Relaxed structures from a DFT study of MoF6 adsorbed on Mo(110) precovered with 14.3 Al per nm²

They can include metastable forms and reference structures, such as a clean host or a free molecule. Learned potentials proposed many of the starting structures, and made any amorphous part.

A slab (Al16F6Mo65, net moment 2.8 μB), relaxed in rev-vdW-DF2 with the first 32 atoms held:
87
Lattice="10.9074 0 0 -3.6358 10.2836 0 0 0 27.5" pbc="T T F"
Mo 0 0 6
Mo 2.727 0 6
Mo 5.454 0 6
Mo 8.181 0 6
Mo -0.909 2.571 6
Mo 1.818 2.571 6
Mo 4.545 2.571 6
Mo 7.272 2.571 6
Mo -1.818 5.142 6
Mo 0.909 5.142 6
Mo 3.636 5.142 6
Mo 6.363 5.142 6
Mo -2.727 7.713 6
Mo 0 7.713 6
Mo 2.727 7.713 6
Mo 5.454 7.713 6
Mo 0.909 1.285 8.226
Mo 3.636 1.285 8.226
Mo 6.363 1.285 8.226
Mo 9.089 1.285 8.226
Mo 0 3.856 8.226
Mo 2.727 3.856 8.226
Mo 5.454 3.856 8.226
Mo 8.181 3.856 8.226
Mo -0.909 6.427 8.226
Mo 1.818 6.427 8.226
Mo 4.545 6.427 8.226
Mo 7.272 6.427 8.226
Mo -1.818 8.998 8.226
Mo 0.909 8.998 8.226
Mo 3.636 8.998 8.226
Mo 6.363 8.998 8.226
Mo 8.181 0.004 10.437
Mo 1.807 2.573 10.446
Mo 4.523 2.59 10.435
Mo 7.256 2.582 10.42
Mo 9.994 2.569 10.437
Mo -1.817 5.145 10.443
Mo 6.337 5.157 10.435
Mo 5.448 7.722 10.446
Mo 1.816 10.282 10.443
Mo 0.9 5.14 10.478
Mo 3.61 5.16 10.48
Mo -2.704 7.711 10.465
Mo 0.016 7.701 10.509
Mo 2.726 7.722 10.478
Mo -3.622 10.274 10.454
Mo -0.9 10.263 10.465
Mo 0.908 1.251 12.645
Mo 3.623 1.301 12.593
Mo 6.349 1.324 12.597
Mo -0.041 3.808 12.646
Mo 8.14 3.857 12.598
Mo 7.253 6.434 12.593
Mo 6.395 9.011 12.644
Mo 3.668 9.053 12.646
Mo 9.092 1.284 12.651
Mo 2.694 3.841 12.705
Mo 5.426 3.876 12.662
Mo -0.916 6.36 12.742
Mo 4.549 6.464 12.706
Mo 0.97 9.028 12.742
Mo 1.831 6.418 12.828
Mo -1.756 8.954 12.768
Al 2.163 2.26 14.845
Al 4.872 2.326 14.806
Al 7.641 2.31 14.817
Al 1.101 4.8 14.818
Al 3.948 4.919 14.812
Al 6.702 4.915 14.806
Al 0.254 7.534 14.818
Al 5.864 7.492 14.845
Al 3.114 7.646 14.818
Al -0.513 2.164 14.925
Al -1.594 4.621 14.896
Al -2.463 7.195 14.885
Al -3.108 9.909 14.944
Al 5.06 10.046 14.925
Al -0.334 10.208 14.884
Al 2.383 10.246 14.895
F 0.101 7.643 16.516
F 1.151 5.007 16.579
F 3.746 5.064 16.616
F 2.936 7.531 16.581
Mo 2.463 5.97 18.017
F 1.705 4.772 19.243
F 3.346 7.085 19.239

A slab (Al16F6Mo65, net moment 2.7 μB), relaxed in rev-vdW-DF2 with the first 32 atoms held:
87
Lattice="10.9074 0 0 -3.6358 10.2836 0 0 0 27.5" pbc="T T F"
Mo 0 0 6
Mo 2.727 0 6
Mo 5.454 0 6
Mo 8.181 0 6
Mo -0.909 2.571 6
Mo 1.818 2.571 6
Mo 4.545 2.571 6
Mo 7.272 2.571 6
Mo -1.818 5.142 6
Mo 0.909 5.142 6
Mo 3.636 5.142 6
Mo 6.363 5.142 6
Mo -2.727 7.713 6
Mo 0 7.713 6
Mo 2.727 7.713 6
Mo 5.454 7.713 6
Mo 0.909 1.285 8.226
Mo 3.636 1.285 8.226
Mo 6.363 1.285 8.226
Mo 9.089 1.285 8.226
Mo 0 3.856 8.226
Mo 2.727 3.856 8.226
Mo 5.454 3.856 8.226
Mo 8.181 3.856 8.226
Mo -0.909 6.427 8.226
Mo 1.818 6.427 8.226
Mo 4.545 6.427 8.226
Mo 7.272 6.427 8.226
Mo -1.818 8.998 8.226
Mo 0.909 8.998 8.226
Mo 3.636 8.998 8.226
Mo 6.363 8.998 8.226
Mo 8.175 0.01 10.448
Mo -0.896 2.562 10.448
Mo 4.542 2.566 10.445
Mo 7.272 2.576 10.434
Mo 0.9 5.142 10.446
Mo 9.085 5.141 10.432
Mo 3.611 5.161 10.437
Mo 6.343 5.155 10.42
Mo -2.727 7.718 10.441
Mo 5.425 7.73 10.437
Mo 5.454 0.006 10.484
Mo 1.831 2.549 10.465
Mo -0.006 7.71 10.479
Mo 2.7 7.731 10.483
Mo -3.613 10.281 10.462
Mo -0.888 10.27 10.51
Mo 9.125 1.304 12.638
Mo -0.003 3.819 12.64
Mo 2.717 3.858 12.605
Mo 5.436 3.902 12.593
Mo 8.18 3.865 12.635
Mo -0.957 6.381 12.633
Mo 7.224 6.431 12.596
Mo 6.353 9.008 12.6
Mo 0.967 1.246 12.744
Mo 6.397 1.349 12.652
Mo 1.786 6.399 12.711
Mo 4.51 6.452 12.661
Mo -1.822 8.938 12.736
Mo 3.646 9.036 12.719
Mo 3.697 1.302 12.752
Mo 0.93 8.974 12.852
Al 3.954 4.926 14.81
Al 6.724 4.891 14.814
Al 0.174 7.299 14.824
Al 2.991 7.521 14.82
Al 5.758 7.493 14.813
Al -0.628 10.061 14.841
Al 4.979 10.081 14.845
Al 2.233 10.246 14.821
Al -0.376 2.203 14.941
Al 7.796 2.362 14.903
Al 2.398 2.453 14.903
Al 5.111 2.56 14.888
Al -1.428 4.741 14.905
Al 1.255 4.787 14.855
Al -2.524 7.205 14.88
Al -3.349 9.787 14.887
F 2.599 7.777 16.522
F 5.776 0.119 16.57
F 0.083 7.398 16.648
F -0.472 9.891 16.587
Mo 1.043 8.78 17.872
F 2.352 8.212 19.078
F 0.073 9.768 19.125

A slab (Al16F6Mo65, net moment 2 μB), relaxed in rev-vdW-DF2 with the first 32 atoms held:
87
Lattice="10.9074 0 0 -3.6358 10.2836 0 0 0 27.5" pbc="T T F"
Mo 0 0 6
Mo 2.727 0 6
Mo 5.454 0 6
Mo 8.181 0 6
Mo -0.909 2.571 6
Mo 1.818 2.571 6
Mo 4.545 2.571 6
Mo 7.272 2.571 6
Mo -1.818 5.142 6
Mo 0.909 5.142 6
Mo 3.636 5.142 6
Mo 6.363 5.142 6
Mo -2.727 7.713 6
Mo 0 7.713 6
Mo 2.727 7.713 6
Mo 5.454 7.713 6
Mo 0.909 1.285 8.226
Mo 3.636 1.285 8.226
Mo 6.363 1.285 8.226
Mo 9.089 1.285 8.226
Mo 0 3.856 8.226
Mo 2.727 3.856 8.226
Mo 5.454 3.856 8.226
Mo 8.181 3.856 8.226
Mo -0.909 6.427 8.226
Mo 1.818 6.427 8.226
Mo 4.545 6.427 8.226
Mo 7.272 6.427 8.226
Mo -1.818 8.998 8.226
Mo 0.909 8.998 8.226
Mo 3.636 8.998 8.226
Mo 6.363 8.998 8.226
Mo 2.726 0.003 10.439
Mo 1.801 2.583 10.43
Mo 4.542 2.571 10.438
Mo 9.975 2.588 10.445
Mo 3.639 5.145 10.443
Mo 0.885 5.158 10.445
Mo 1.821 10.281 10.444
Mo 7.269 10.28 10.443
Mo 7.263 2.573 10.454
Mo 6.364 5.138 10.476
Mo 9.072 5.154 10.49
Mo -2.723 7.713 10.476
Mo -0.005 7.721 10.454
Mo 2.74 7.712 10.455
Mo 5.471 7.7 10.486
Mo 4.55 10.272 10.455
Mo 0.898 1.32 12.604
Mo 6.358 1.26 12.642
Mo 9.074 1.277 12.621
Mo 2.691 3.855 12.604
Mo 1.821 6.445 12.622
Mo 0.931 9.012 12.642
Mo 3.636 1.286 12.657
Mo 5.415 3.826 12.659
Mo 8.15 3.828 12.729
Mo -0.021 3.871 12.676
Mo 4.534 6.377 12.685
Mo -0.892 6.465 12.729
Mo -1.802 9.045 12.659
Mo 3.675 8.971 12.711
Mo 6.406 9.025 12.685
Mo 7.294 6.411 12.811
Al -0.572 2.306 14.816
Al 2.188 2.309 14.834
Al -1.476 4.899 14.814
Al 1.271 4.913 14.817
Al 5.713 7.53 14.792
Al 4.944 2.187 14.926
Al 7.622 2.21 14.882
Al 3.879 4.658 14.872
Al 6.574 4.8 14.857
Al 3.09 7.275 14.925
Al 0.458 7.503 14.882
Al -2.334 7.627 14.857
Al 2.318 9.93 14.91
Al -0.414 10.036 14.926
Al 5.079 10.087 14.925
Al -3.098 10.215 14.872
F -1.614 4.996 16.604
F 6.607 5.055 16.626
F -2.564 7.511 16.626
Mo 8.026 5.894 18.039
F 6.58 6.916 18.586
F 7.968 4.302 19.021
F -1.4 6.478 19.022

A slab (Al16F6Mo65, net moment 2 μB), relaxed in rev-vdW-DF2 with the first 32 atoms held:
87
Lattice="10.9074 0 0 -3.6358 10.2836 0 0 0 27.5" pbc="T T F"
Mo 0 0 6
Mo 2.727 0 6
Mo 5.454 0 6
Mo 8.181 0 6
Mo -0.909 2.571 6
Mo 1.818 2.571 6
Mo 4.545 2.571 6
Mo 7.272 2.571 6
Mo -1.818 5.142 6
Mo 0.909 5.142 6
Mo 3.636 5.142 6
Mo 6.363 5.142 6
Mo -2.727 7.713 6
Mo 0 7.713 6
Mo 2.727 7.713 6
Mo 5.454 7.713 6
Mo 0.909 1.285 8.226
Mo 3.636 1.285 8.226
Mo 6.363 1.285 8.226
Mo 9.089 1.285 8.226
Mo 0 3.856 8.226
Mo 2.727 3.856 8.226
Mo 5.454 3.856 8.226
Mo 8.181 3.856 8.226
Mo -0.909 6.427 8.226
Mo 1.818 6.427 8.226
Mo 4.545 6.427 8.226
Mo 7.272 6.427 8.226
Mo -1.818 8.998 8.226
Mo 0.909 8.998 8.226
Mo 3.636 8.998 8.226
Mo 6.363 8.998 8.226
Mo 8.182 0 10.445
Mo -0.909 2.569 10.446
Mo 1.806 2.574 10.449
Mo 4.528 2.586 10.425
Mo 7.269 2.573 10.419
Mo 6.343 5.153 10.425
Mo 5.446 7.722 10.448
Mo -1.816 5.141 10.451
Mo 0.893 5.144 10.472
Mo 3.608 5.162 10.46
Mo -2.709 7.711 10.469
Mo 0.007 7.708 10.502
Mo 2.72 7.726 10.472
Mo -3.62 10.273 10.466
Mo -0.901 10.267 10.469
Mo 1.82 10.282 10.451
Mo 3.635 1.322 12.609
Mo 6.358 1.319 12.607
Mo 8.148 3.85 12.607
Mo 5.436 3.868 12.625
Mo 7.238 6.417 12.609
Mo 0.914 1.252 12.665
Mo 9.098 1.279 12.66
Mo -0.017 3.814 12.683
Mo 2.7 3.859 12.654
Mo -0.934 6.362 12.735
Mo 4.535 6.452 12.655
Mo 0.962 9.044 12.734
Mo 3.67 9.028 12.682
Mo 6.396 9.005 12.663
Mo 1.803 6.438 12.787
Mo -1.767 8.961 12.765
Al 2.204 2.332 14.834
Al 4.933 2.345 14.834
Al 7.688 2.277 14.836
Al 4.013 4.873 14.803
Al 6.705 4.852 14.831
Al 5.811 7.431 14.833
Al 0.192 7.579 14.777
Al -0.487 2.149 14.947
Al -1.56 4.625 14.912
Al 1.213 4.865 14.853
Al -2.5 7.18 14.893
Al 3.091 7.519 14.853
Al 5.082 10.026 14.946
Al -0.336 10.248 14.889
Al 2.39 10.213 14.909
Al -3.101 9.9 14.974
F 1.126 5.075 16.626
F 2.864 7.528 16.627
F 0.175 7.59 16.575
Mo 1.434 6.7 18.03
F 2.871 5.682 18.609
F -0.057 6.12 19.001
F 1.485 8.299 19.001

A slab (Al16F6Mo65, net moment 1.5 μB), relaxed in rev-vdW-DF2 with the first 32 atoms held:
87
Lattice="10.9074 0 0 -3.6358 10.2836 0 0 0 27.5" pbc="T T F"
Mo 0 0 6
Mo 2.727 0 6
Mo 5.454 0 6
Mo 8.181 0 6
Mo -0.909 2.571 6
Mo 1.818 2.571 6
Mo 4.545 2.571 6
Mo 7.272 2.571 6
Mo -1.818 5.142 6
Mo 0.909 5.142 6
Mo 3.636 5.142 6
Mo 6.363 5.142 6
Mo -2.727 7.713 6
Mo 0 7.713 6
Mo 2.727 7.713 6
Mo 5.454 7.713 6
Mo 0.909 1.285 8.226
Mo 3.636 1.285 8.226
Mo 6.363 1.285 8.226
Mo 9.089 1.285 8.226
Mo 0 3.856 8.226
Mo 2.727 3.856 8.226
Mo 5.454 3.856 8.226
Mo 8.181 3.856 8.226
Mo -0.909 6.427 8.226
Mo 1.818 6.427 8.226
Mo 4.545 6.427 8.226
Mo 7.272 6.427 8.226
Mo -1.818 8.998 8.226
Mo 0.909 8.998 8.226
Mo 3.636 8.998 8.226
Mo 6.363 8.998 8.226
Mo 2.712 0.007 10.426
Mo 8.167 0.003 10.446
Mo 10.887 0.019 10.438
Mo 1.797 2.583 10.437
Mo 4.548 2.574 10.448
Mo 0.907 5.15 10.444
Mo 0.001 7.715 10.439
Mo 8.177 7.714 10.442
Mo 1.814 10.281 10.441
Mo 7.263 2.57 10.48
Mo 9.978 2.588 10.474
Mo 3.655 5.138 10.469
Mo 6.374 5.133 10.497
Mo -1.818 5.15 10.47
Mo 2.738 7.705 10.454
Mo 5.459 7.697 10.459
Mo 3.595 1.284 12.603
Mo 2.712 3.863 12.606
Mo -0.886 6.463 12.65
Mo -1.828 9.022 12.616
Mo 0.909 8.999 12.649
Mo 6.349 9.02 12.593
Mo 6.321 1.236 12.658
Mo 0.882 1.298 12.661
Mo 9.053 1.28 12.702
Mo -0.001 3.895 12.697
Mo 1.844 6.433 12.654
Mo 4.596 6.387 12.745
Mo 7.323 6.461 12.706
Mo 3.638 8.964 12.653
Mo 5.457 3.794 12.751
Mo 8.203 3.852 12.791
Al -0.592 2.336 14.784
Al 2.162 2.334 14.808
Al 7.463 2.258 14.828
Al 6.669 5.008 14.784
Al -3.293 10.014 14.826
Al -0.535 10.013 14.827
Al 4.769 2.045 14.903
Al 3.916 4.636 14.899
Al 1.294 4.913 14.869
Al -1.42 5.025 14.942
Al 3.231 7.326 14.942
Al 0.493 7.47 14.905
Al -2.199 7.584 14.912
Al 5.988 7.645 14.858
Al 2.215 9.867 14.932
Al 4.9 10.01 14.855
F -0.814 2.762 16.469
F 6.868 5.077 16.52
F 7.436 2.473 16.611
Mo 8.577 4.039 17.587
F -1.23 5.439 18.182
F 9.343 2.798 18.739
F 7.239 4.496 18.8
